When BeTe (space group F-43m) (-1% uniaxial strain along [001]) is calculated with HSE06, the calculated VBM–CBM gap is 2.59 eV. In the lab, unstrained BeTe (zinc blende, F-43m) shows a band gap of 2.8 eV (300 K, indirect, optical reflection).

When monoclinic Al1 In2 N4 Sc1 (space group C2/m, no. 12) is calculated with r²SCAN, the calculated VBM–CBM gap is 2.03 eV.